A surface Pd atom (bonded to 9 Pd, and to N of the adsorbate; 0.2 Å above the adsorbate-free surface's top heavy atom) beside reacted NF3 (split into F2N (on Pd) and F (on Pd)) on clean (111) surface of palladium (adsorbed at a surface density of 0.95 × 10¹⁴ per cm²) was studied in r2SCAN on r2SCAN+rVV10 geometries (remark: other products may be lower), where its net Bader charge of the palladium atom in the ground state equals 0.21 e and its Bader charge on core-ionised Pd, counting the hole's positive charge equals 0.32 e.